Computed values

* La6Si7Br3(011) surface (Pmmn, #59), top layer Br, then Si: r2SCAN outer atoms move out from slab middle (Br) -0.07 Å
* Be2(BO3)F(10-110) surface (R-3c, #167), top layer a half-occupied layer of F, then O: r2SCAN outer atoms move out from slab middle (F) -0.10 Å
* Pd5HgSe(001) surface (P4/mmm, #123), top layer a half-occupied layer of Se, then 2 Pd: r2SCAN outer atoms move out from slab middle (Se) -0.28 Å
* BaPtTeO6(11-22) surface (P312, #149), top layer O, then 2 O: r2SCAN outer atoms move out from slab middle (O) -0.34 Å